DFT results

According to WC, TlGaPAs (R3m) (at the lattice parameters of InGaPAs) has a DOS within ~0.2 eV of E_F of 0.030 states/eV per atom.

At the WC level, CaNi2InZn2 (P-3m1) (at the lattice parameters of CaNi2AgZn2) shows a DOS within ~0.2 eV of E_F of 0.411 states/eV per atom.

At the r²SCAN level, ordered Hf0.5Ti0.5Se2 (P2/m) (under biaxial strain of -2% in the (100) plane) shows a DOS within ~0.2 eV of E_F of 0.131 states/eV per atom.

At the HISS+SOC level, SrMg2InSn (I4mm) (+5.4% shear strain between [110] and [001]) shows a DOS within ~0.2 eV of E_F of 0.209 states/eV per atom, an E(ε) − E(0) of 9.169 meV/atom and a shear stress τ of 1.931 GPa.